First-principles data

FeCo3Sn8 (P422, #89)
functional: vdW-DF-C09
remark: doubtful: it includes the strain energy of another functional's geometry
formation energy referenced to the I4/mcm phases of FeSn2 and CoSn2: 13.37 meV atom⁻¹